DFT results

La3Sb2Sn (Immm, no. 71) by DFT-PBEsol -> D(E) averaged from about 0.2 eV below to about 0.2 eV above E_F 0.560 states/eV per atom, arithmetic mean of the Voigt and Reuss shear moduli 22.87 GPa, isotropic Young's modulus in the Voigt–Reuss–Hill (VRH) scheme 60.19 GPa, Poisson's ratio (Voigt–Reuss–Hill average) 0.316, longitudinal sound velocity v_l (polycrystalline) 3.639 km/s, transverse wave speed c_T in a polycrystalline solid 1.887 km/s